First-principles data

La₃MnGaSe₇ (space group P6₃, no. 173), Te(Se) (site 2 of 3), substituted fraction x = 1/28 by HSE06 (remark: not the ground state) -> theoretical maximum gap around the Fermi energy 2.431 eV, theoretical HOMO-LUMO gap 2.431 eV, net spin magnetic moment per cell 20 μB, largest local spin magnetic moment μ_spin 4.564 μB
CoNi7Si2Ge2 (space group Pm), Al substituting for Si (next to 10 Ni), 1 in 4 by rev-vdW-DF2 -> density of states within about 0.4 eV of the Fermi energy 0.483 states/eV per atom
SrAg2SbAs (space group P4/nmm) by LDA (remark: doubtful: it includes the strain energy of another functional's geometry) -> enthalpy of formation -0.44 eV per atom
LaZr₂Ga₂ (space group I4/mmm, no. 139), neutral Ga(La), 25 atoms per supercell, pure elements as reference by PBEsol -> formation energy 3.04 eV
Co₃Ni₂Al₅(110) (space group P4/mmm, no. 123), 8.0 Å slab by r2SCAN -> theoretical bandgap 0.00 eV
rhombohedral CaC₆(101̄0), 3.7 Å slab by PBEsol -> surface energy 2.30 J m-2
ScPtAl(001) (space group Pnma, no. 62), 15.0 Å slab by r²SCAN+SOC (remark: doubtful: it includes the strain energy of another functional's geometry) -> surface energy 1.74 J m-2
RuIr8 (space group I4/mmm) by HSE06 (remark: doubtful: it includes the strain energy of another functional's geometry) -> enthalpy of formation -0.02 eV per atom
K2NaTiOF5 (space group I4mm) by AM05 -> theoretical bandgap 4.31 eV
Mg4Au3Bi (space group R-3m) by AM05 (remark: doubtful: it includes the strain energy of another functional's geometry) -> enthalpy of formation -0.42 eV per atom
Co2PdNi6 (space group C2/m), (001) surface, 7.1 Å film by HSE06 -> net magnetization 1.09 μ_B/atom
cesium nitrite (CsNO₂) (space group P3₁21, no. 152), Rb(Cs), substituted fraction x = 1/9 by r2SCAN -> cell parameter a 5.906 angstrom, cell parameter along the c axis 7.868 angstrom, average of the 10 shortest interatomic distances from the doping site 3.213 angstrom, change in average atomic volume -1.479 %